HSE06+D3 predicts that HgSiI<sub>2</sub> (space group Pmma) has a computed bandgap of 1.81 eV. r2SCAN+U predicts that barium nickel diphosphate (BaNiP<sub>2</sub>O<sub>7</sub>) (space group P2<sub>1</sub>/c) has a computed bandgap of 3.81 eV. HSE06 gives copper germanium telluride (Cu<sub>2</sub>GeTe<sub>3</sub>) (space group Cc) a computed bandgap of 0.19 eV. r2SCAN+U predicts that LaCu<sub>2</sub>NiFe<sub>4</sub>O<sub>12</sub> (space group Immm) has a computed bandgap of 0.90 eV.